Computed values

Crystal & Symmetry & experiment & Functional & Remark & Enthalpy of formation [eV per atom] \\
\hline
TaSnS4 & P2/m & - & PBE+D3(BJ) & - & -0.81 \\
Ge2O8SiSn & No. 2 & - & r2SCAN+D3(BJ) & - & -2.09 \\
MnMoN2 & No. 194 & - & DFT-LDA & - & -0.71 \\
In6TeSe2S3 & Cm & - & r2SCAN+D3(BJ) & doubtful: it includes the strain energy of another functional's geometry & -0.66 \\
AlGa2O6Sc & No. 146 & - & PBE+rVV10L & doubtful: it includes the strain energy of another functional's geometry & -2.60 \\
NbO8Ta2Ti & No. 12 & - & SevenNet-0 (machine-learned potential) & - & -2.72 \\
Cr2Mo3N6Ti & No. 162 & - & MACE-MPA-0 (machine-learned potential) & - & -0.65 \\
α-cristobalite silica & No. 92 & formation enthalpy = -909 kJ/mol (α-cristobalite, 298 K) & MACE-MPA-0+D3(BJ) (machine-learned potential) & - & -2.99 \\
CoFe & No. 221 & - & DFT (PBEsol) & - & -0.03 \\
Cd3SeTe2 & No. 44 & - & MACE-MPA-0 (machine-learned potential) & - & -0.53 \\
GeIn2O7Si & No. 74 & - & SevenNet-0+D3(BJ) (machine-learned potential) & - & -2.01 \\
Hf2SSe2Te & Pm & - & r2SCAN+rVV10 & - & -1.48 \\